Simulation summary

## free-standing (011) slab of polar orthorhombic (Pca21) Hf0.5Zr0.5O2 with 8 cation layers, polar axis c, Hf and Zr in alternate planes, with 2 × (O replaced by 2 F) on each face per 37 Å² cell
one-shot HSE06 on r²SCAN+rVV10 orbitals and geometries results
remark: not checked against measurements; includes the effect of the field from its faces' net charge; the bare film is only metastable
formation energy of the F-substituted slab from the clean slab and HF with loss of H2O, per O replaced by 2 F (negative if favourable): -2.294 eV

## a free-standing (101) film of 8 cation layers cut from polar orthorhombic (Pca21) HfO2, polar axis c, 1×2 cell, with 1 × (O²⁻ added on the positive face and O²⁻ taken off on the negative face) per 73 Å² cell
LDA on r²SCAN+rVV10 geometries results
remark: not checked against measurements; the bare film is only metastable
total-energy difference from the pristine slab per charge pair introduced at the surfaces (negative = stabilizing): -1.618 eV

## free-standing (011) slab of polar orthorhombic (Pca21) ZrO2 with 6 cation layers, polar axis c, with 1 × (F⁻ added on the positive face and O replaced by F on the negative face) per 38 Å² cell
HSE06 on r²SCAN+rVV10 geometries results
remark: not checked against measurements; the bare film is only metastable
surface charge-pair formation energy E_f with respect to the clean film (per pair, HF in, H2O out, favorable if negative): -3.906 eV
ionisation potential shift relative to the clean slab (measured from the bulk valence band maximum, averaged over the two faces): 1.10 eV